r²SCAN predicts that MgTi5Pd6 (Immm) has a d(log moment)/d(log volume) of 1.20 and a bulk modulus −V(∂P/∂V) of 151 GPa. r²SCAN predicts that Sr2ScIrO6 (strontium scandium iridium oxide) (C2/m) has a d(log moment)/d(log volume) of 0.09 and a bulk modulus −V(∂P/∂V) of 168 GPa.